* (10-12)-oriented As$_{2}$Ge$_{6}$In$_{2}$Sr surface [P-3m1]: r2SCAN γ$_{surf}$ 0.79 J/m2
* (001)-oriented Ba$_{3}$LiNb$_{4}$O$_{15}$Ru surface [P-1]: r2SCAN γ$_{surf}$ 0.99 J/m2
* (10-11)-oriented Li$_{2}$S$_{4}$Sn$_{3}$ surface [R-3m]: r2SCAN+rVV10 (remark: perhaps lowered by a distortion) γ$_{surf}$ 0.19 J/m2
* RbNaHfTeO6 [F-43m], (100) surface: r2SCAN+rVV10 (remark: may be polar) γ$_{surf}$ 1.47 J/m2
* NiPd5P [P4/mmm], (101) surface: r2SCAN γ$_{surf}$ 1.54 J/m2
* Mn7Ir [Fm-3m], (211) surface: r2SCAN γ$_{surf}$ 2.01 J/m2
* (102)-oriented B$_{2}$MgO$_{4}$ surface [P2$_{1}$/c]: r2SCAN γ$_{surf}$ 1.09 J/m2
* (100)-oriented Au$_{2}$Bi$_{2}$CaCeEuO$_{12}$Y surface [P1]: PBEsol γ$_{surf}$ 0.75 J/m2
* NaCa2YFe2Nb2O12 [Cc], (11-1) surface: r2SCAN γ$_{surf}$ 1.24 J/m2
* (331)-oriented Cu$_{6}$FeO$_{8}$ surface [Fm-3m]: r2SCAN γ$_{surf}$ 0.96 J/m2
* KLi3S2 [P-3m1], (01-11) surface: r2SCAN γ$_{surf}$ 0.37 J/m2
* Au2ZnGa3 [P4/nmm], (201) surface: r2SCAN γ$_{surf}$ 0.80 J/m2